formula; system; functional; remark; result
NbCl5/fluorinated α-Al2O3(0001) (15.3 bridging F nm⁻²); adsorbed as the whole molecule, 0.73 per square nanometre; HSE06-D3//r2SCAN+rVV10; not checked against measurements; E_slab+ads − E_slab − E_ads,free -0.58 eV
gas-phase dissociation Sr(C5Me5)⁻ → Sr + C5Me5⁻; -; ωB97M-V//ωB97X-D3(BJ); not checked against measurements; dissociation energy D_0 2.03 eV